DFT results

* Ba2Se3 (Cmc2_1, orthorhombic), neutral vacant Ba site, Se-rich limit, 30-atom supercell: PBEsol+D3(BJ) (remark: doubtful: it includes the strain energy of another functional's geometry) formation energy 1.1 eV
* S2Se2VW (P1, triclinic), neutral vacant Se site (site 2 of 4), relative to the pure elements, supercell of 24 atoms: vdW-DF-cx (remark: doubtful: it includes the strain energy of another functional's geometry) formation energy 2.8 eV
* LaO6Sc3 (R3, rhombohedral), neutral vacant Sc site (site 1 of 3), relative to the pure elements, supercell of 40 atoms: r2SCAN+D3(BJ) (remark: doubtful: it includes the strain energy of another functional's geometry) formation energy 14.2 eV
* Ag2Al9Cu (P-3, trigonal), neutral Cu on the Ag site, relative to the pure elements, supercell of 36 atoms: r²SCAN formation energy -0.4 eV